DFT results

We ran r²SCAN+rVV10 on non-centrosymmetric orthorhombic Pca21 ZrO2 co-substituted with N on 1.56% of the anion positions and Cl on 1.56% of the anion positions (stress-free, Zr32O62NCl cell) and found that its effective coordination number of Cl is 3.1 and its average bond distance of Cl to its bonded neighbors is 2.476 angstrom.